{"formula": "ZnPd3", "sg": "P6_3/mmc", "xc": "SevenNet-l3i5 (machine-learned potential)", "energy of formation [eV per atom]": -0.32}
{"formula": "Ti2PSe2", "case": "sheet, 180°-twisted bilayer, Se-on-P stacking", "xc": "DFT-r2SCAN", "density of states within about 0.2 eV of the Fermi level [states/eV per atom]": 0.387}
{"formula": "CrNi4", "sg": "I4/m", "xc": "DFT-PBEsol", "volume [Å³ per atom]": 10.4}
{"formula": "rhombohedral KNbO3", "sg": "R3m", "xc": "DFT-HSE06", "remark": "doubtful: two programs disagree under PBEsol", "computed band gap [eV]": 3.82}
{"formula": "Mg4RhNiAuAg", "sg": "P3m1", "case": "(3,3) superlattice", "xc": "PET-OMat-S (machine-learned potential)", "energy of formation [eV per atom]": -0.36}
{"formula": "RbZnAs", "sg": "P6_3/mmc", "xc": "DFT-PBEsol", "remark": "doubtful: the gap is so narrow that the bands may be inverted", "mean electron mass [electron masses]": 0.04}
{"formula": "AlTe", "sg": "P6_3/mmc", "xc": "DFT-r2SCAN", "computed band gap [eV]": 0.00}
{"formula": "ordered Mo0.5W0.5Fe3", "sg": "C2/m", "case": "(2,2) superlattice", "xc": "PET-OMat-S (machine-learned potential)", "volume [Å³ per atom]": 12.4}